HSE06 predicts that Bi2ZrF11 in Ibam has a calculated energy gap including spin-orbit interaction of 0.00 eV.
HSE06 gives ordered ZrGe0.5Si0.5Te in P-4m2 a calculated energy gap including spin-orbit interaction of 0.00 eV.
r2SCAN predicts that Hf2Mn3Ge4 in Fmmm has a calculated energy gap including spin-orbit interaction of 0.00 eV.
HSE06 predicts that SrAgSnTe3 in P21/m has a calculated energy gap including spin-orbit interaction of 0.00 eV.
HSE06 predicts that Ba2Sb2Te in I4/mmm has a calculated energy gap including spin-orbit interaction of 0.00 eV.
r2SCAN gives Sr2RhAu3Ge4 in P-4m2 a calculated energy gap including spin-orbit interaction of 0.00 eV.
r2SCAN predicts that SrCaCuAu in Amm2 has a calculated energy gap including spin-orbit interaction of 0.00 eV.
HSE06 gives NbTeSe4 in C2/c a calculated energy gap including spin-orbit interaction of 0.00 eV.
r²SCAN+rVV10 predicts that La3BiTe2 in Immm has a calculated energy gap including spin-orbit interaction of 0.00 eV.
HSE06 predicts that YRh5SnP2 in P4/mmm has a calculated energy gap including spin-orbit interaction of 0.00 eV.
r2SCAN predicts that MoMn4Ir in F-43m has a calculated energy gap including spin-orbit interaction of 0.00 eV.
HSE06 gives Na4In3GaS8 in R-3m a calculated energy gap including spin-orbit interaction of 2.37 eV.
r2SCAN gives Pd2PtIn in P4/mmm a calculated energy gap including spin-orbit interaction of 0.00 eV.
r2SCAN predicts that BaOsGa3 in Pm-3m has a calculated energy gap including spin-orbit interaction of 0.00 eV.
HSE06 predicts that ThSnS in P4/nmm has a calculated energy gap including spin-orbit interaction of 0.00 eV.
r2SCAN gives Y3IrIn3Ge2 in P-62m a calculated energy gap including spin-orbit interaction of 0.00 eV.
r2SCAN predicts that ZrInSn in Cmcm has a calculated energy gap including spin-orbit interaction of 0.00 eV.
HSE06 predicts that ZnAl10O16 in R3m has a calculated energy gap including spin-orbit interaction of 6.41 eV.
r2SCAN gives Ta2CrRh in P4/mmm a calculated energy gap including spin-orbit interaction of 0.00 eV.
r²SCAN+rVV10 predicts that BiSb (bismuth antimonide) in Pmma has a calculated energy gap including spin-orbit interaction of 0.00 eV.
HSE06 gives CaAg2SiTe4 in I222 a calculated energy gap including spin-orbit interaction of 0.12 eV.
When Se0.5Te0.5 (alloy, P3121) is measured, the optical gap is 0.75 eV (approximate, nominal composition, optical absorption). HSE06 predicts that TeSe in Pmmn has a calculated energy gap including spin-orbit interaction of 0.00 eV.
HSE06 predicts that AgAuTe in F-43m has a calculated energy gap including spin-orbit interaction of 0.00 eV.
r2SCAN gives Rb4PrAc3O8 in R-3m (remark: 4f levels left out) a calculated energy gap including spin-orbit interaction of 3.22 eV.
HSE06 gives CaBiTiO5 in P21/c a calculated energy gap including spin-orbit interaction of 0.00 eV.
r2SCAN predicts that BaNiPtGe2 in I-4m2 has a calculated energy gap including spin-orbit interaction of 0.00 eV.
r2SCAN gives Mg2Ir3Zn3 in Amm2 a calculated energy gap including spin-orbit interaction of 0.00 eV.
r2SCAN predicts that TaPd5As in P4/mmm has a calculated energy gap including spin-orbit interaction of 0.00 eV.
r2SCAN predicts that CsCoPu2S4 in Cmcm has a calculated energy gap including spin-orbit interaction of 0.00 eV.
r2SCAN gives La3Ga4Sn2 in C2/m a calculated energy gap including spin-orbit interaction of 0.00 eV.
r2SCAN gives ordered CuTe0.5S0.5 in P-4m2 a calculated energy gap including spin-orbit interaction of 0.00 eV.
HSE06 gives ordered Sr0.5Ca0.5AuBi in P-3m1 a calculated energy gap including spin-orbit interaction of 0.00 eV.